Simulation summary

According to DFT-PBEsol, the (112̄0) surface plane of rhombohedral V₃AgS₆ (R3̄) (5.5 Å thick) (remark: doubtful: the cells may differ in a second way, such as a distortion that only some of them made, so their differences needn't come from the stated change) has an electronic density of states near the Fermi level (within about 0.2 eV) of 0.519 states/eV per atom.
At the DFT (LDA) level, a Cl dopant on a S site (Cl_S) (site 3 of 4) in monoclinic Pb₄Sn₃S₄Se₃ (Cm) (1-in-12 replacement) (remark: doubtful: it includes the strain energy of another functional's geometry) shows a substitution energy E_sub of -0.3 eV.
At the DFT-r2SCAN level, an In dopant on an Au site (In_Au) (site 2 of 5) in tetragonal Au₁₂Ag₃Al (P4/mmm) (1-in-24 replacement) shows an electronic density of states near the Fermi level (within about 0.4 eV) of 0.275 states/eV per atom.
According to HISS, the (110) surface of Fe4Pt5Ni (P4/mmm) (7.6 Å film) has an electronic density of states near the Fermi level (within about 0.2 eV) of 0.283 states/eV per atom and a spin polarisation near the Fermi level of -23.16 %.